DFT results

r2SCAN+rVV10 predicts that a surface Ta atom (bonded to 5 N and H, and to C of the adsorbate; 0.6 Å below the adsorbate-free surface's top heavy atom; one of 2 alike) beside intact adsorbed AlEt3 on clean c-TaN(100) with a distorted structure (coverage 0.65 per nm²) (remark: the thin slab distorts; the surface is metastable, as it has a lower form) has a minimum Ta–N bond length of 2.21 Å, a d_max(Ta–N) of 2.33 Å, a Ta–H bond length of 2.23 Å and a Ta(surface)-C(adsorbate) bond distance of 2.66 Å. r2SCAN+rVV10 predicts that a Ta atom (in a molecule with no bond to the surface; bonded to 5 N) of intact adsorbed Ta(NMe2)5 on (0001) surface of β-Si3N4 with NH2 and NH coverages of 6.0 and 6.0 nm⁻² (coverage 0.67 per nm²) has a minimum Ta–N bond length of 1.98 Å, a d_max(Ta–N) of 2.04 Å and a vertical offset Δz from the highest non-H atom of the pre-adsorption surface of 4.4 Å. r2SCAN+rVV10 predicts that a Ta atom (bonded to 5 N, and to O of the surface) of intact adsorbed Ta(NMe2)5 on a-HfO2 functionalized with OH at 6.7 groups/nm² (coverage 0.84 per nm²) (remark: one small patch, and a learned potential made the glass; a bond of the surface opens) has a minimum Ta–N bond length of 2.02 Å, a d_max(Ta–N) of 2.34 Å, an adsorbate–surface Ta–O bond length of 2.05 Å and a vertical offset Δz from the highest non-H atom of the pre-adsorption surface of 1.9 Å.